Calculated properties

[r2SCAN on r2SCAN+rVV10 geometries] amorphous SiO2 of ordinary density, built by bond switching, one He atom (remark: not checked against measurements; the glass is a bond-switching model): solution energy at the lowest site (from the free gas, negative if bound, median over 5 cells) = -0.01 eV
[r2SCAN+rVV10] organosilicate glass (SiCOH) with two methyl groups to three Si (modelled as Si27C18O45H54), one H2 molecule (remark: not checked against measurements; the glass is a bond-switching model): solution energy at the lowest site (from the free gas, negative if bound, median over 5 cells) = -0.11 eV, solution energy at the lowest site with zero-point energy (from the free gas, negative if bound, median over 5 cells) = -0.06 eV
[r2SCAN+rVV10] CH₂-bridged OSG (SiCOH) with CH₂ at 25% of the bridging sites (modeled as Si₃₂C₁₆O₄₈H₃₂), one H2 molecule (remark: not checked against measurements; the glass is a bond-switching model): solution energy at the lowest site (from the free gas, negative if bound, median over 5 cells) = -0.12 eV, solution energy at the lowest site with zero-point energy (from the free gas, negative if bound, median over 5 cells) = -0.06 eV